| Crystal | System | Method | Remark | Effective coordination number averaged over La sites | Average bond length d_avg at the La site [angstrom] | Average Bader charge on the lanthanum atoms [e] | Shortest La–H distance [angstrom] | Mean change in the vectors of bonds distant from the dopant sites [angstrom] |
|---|---|---|---|---|---|---|---|---|
| free-standing (010) slab of polar orthorhombic (Pca21) ZrO₂ with 6 cation layers | polar axis c, 2×1 cell, bare, doped with 1 La for Zr and 1 interstitial H per 54 Å² cell, dopants in the middle layers | r²SCAN+rVV10 | not checked against measurements; the doped film is only metastable | 7.7 | 2.465 | 2.16 | 4.63 | 0.10 |